NbCuSi2 in P4/nmm; r2SCAN; pressure derivative of the highest zone-centre vibrational frequency: 3.38 cm⁻¹ per GPa; mode Grüneisen parameter of the highest-frequency zone-center phonon: 1.52; dω/dP of the highest Raman-active mode: 3.70 cm⁻¹ per GPa; minimum Grüneisen parameter of zone-center modes above 50 cm⁻¹: 1.10; bulk modulus K under hydrostatic loading: 172 GPa; ω_max(Γ) without LO-TO splitting: 382 1/cm
Sc2GeTe4 in R-3m; r²SCAN+rVV10; pressure derivative of the highest zone-centre vibrational frequency: 5.31 cm⁻¹ per GPa; mode Grüneisen parameter of the highest-frequency zone-center phonon: 0.70; dω/dP of the highest Raman-active mode: 5.31 cm⁻¹ per GPa; minimum Grüneisen parameter of zone-center modes above 50 cm⁻¹: 0.70; bulk modulus K under hydrostatic loading: 33 GPa; ω_max(Γ) without LO-TO splitting: 250 1/cm